At the r²SCAN level, the (11-20) surface of K1 P2 Rb1 Zn2 (P-3m1, no. 164) (4.0 Å thin film) shows a calculated smallest direct gap of 1.787 eV.